Calculated properties

Ta2O5 (Pmmn) by DFT-PBE (remark: doubtful: it includes the strain energy of another functional's geometry) => energy relative to the I4/mmm phase -110.9 meV atom⁻¹